rhombohedral Ta7W (space group R-3m) / SevenNet-l3i5 (machine-learned potential) / atomic volume: 18.1 A^3/atom